Computed values

Compound & System & Method & Remark & Result \\
\hline
O_i at the (101) twin in C54 TiSi$_{2}$ & most stable interstitial site, one solute atom per 0.80 nm², with a the shortest axis and c the longest & DFT-r2SCAN & not checked against measurements & segregation energy from an interstitial site in bulk TiSi2 (negative if bound) -0.46 eV \\
interstitial H at the metastable form of the coincidence interface of C54 TiSi2(001) with N-terminated TiN(111) & one solute atom per 1.38 nm², matched at 7:19 surface cells, rotated by 4.2°, TiN strained by -3.1% and -3.6%, with a the shortest axis and c the longest & DFT-r2SCAN & not checked against measurements; an idealized interface, with no sites tried inside the TiN; the clean interface may be only metastable & segregation energy from an interstitial site in bulk TiSi2 (negative if bound) (most stable site) -0.71 eV \\
interstitial O at the coincidence interface of C54 TiSi2(001) with Ta-terminated WC-type TaN(0001) & one solute atom per 1.38 nm², matched at 7:19 surface cells, rotated by 4.2°, TaN strained by -1.2% and -1.8%, with a the shortest axis and c the longest & RPBE & not checked against measurements; an idealized interface, with no sites tried inside the TaN & segregation energy from an interstitial site in bulk TiSi2 (negative if bound) (most stable site) -2.23 eV \\
interstitial C at the coincidence interface of C54 TiSi2(001) with Ru(0001) & most stable interstitial site, one solute atom per 0.79 nm², matched at 1:3 surface cells, rotated by 29.9°, Ru strained by 2% and 1.4%, with a the shortest axis and c the longest & DFT-r2SCAN & not checked against measurements; an idealized interface, with no sites tried inside the Ru & segregation energy from an interstitial site in bulk TiSi2 (negative if bound) -0.72 eV \\
interstitial O at the coincidence interface of C54 TiSi2(001) with two sheets of graphene & one solute atom per 0.59 nm², matched at 1:4 surface cells, rotated by 0.1°, graphene strained by -2.8% and -3.4%, with a the shortest axis and c the longest & RPBE+D4 & not checked against measurements; an idealized interface, with no sites tried inside the graphene & segregation energy from an interstitial site in bulk TiSi2 (negative if bound) (most stable site) -2.85 eV \\
interstitial N at the coincidence interface of C54 TiSi2(001) with bcc Ta(110) & one solute atom per 1.18 nm², matched at 6:15 surface cells, rotated by 10.7°, Ta strained by 1.6% and 0.2%, with a the shortest axis and c the longest & DFT-PBEsol & not checked against measurements; an idealized interface, with no sites tried inside the Ta & segregation energy from an interstitial site in bulk TiSi2 (negative if bound) (most stable site) -3.26 eV \\
interstitial N at the metastable form of the coincidence interface of C54 TiSi2(001) with N-terminated wurtzite AlN(000-1) & one solute atom per 0.79 nm², matched at 4:9 surface cells, rotated by 0.1°, AlN strained by 2.5% and 1.9%, with a the shortest axis and c the longest & DFT-PBEsol & not checked against measurements; an idealized interface, with no sites tried inside the AlN; the clean interface may be only metastable & segregation energy from an interstitial site in bulk TiSi2 (negative if bound) (most stable site) -2.55 eV \\
interstitial O at the coherent interface of C54 TiSi2(001) with O-terminated α-quartz SiO2(0001) & one solute atom per 0.59 nm², matched at 1:1 surface cells, rotated by 0.1°, SiO2 strained by -2.9% and -3.4%, with a the shortest axis and c the longest & RPBE & not checked against measurements; an idealized interface, with no sites tried inside the SiO2 & segregation energy from an interstitial site in bulk TiSi2 (negative if bound) (most stable site) -2.72 eV \\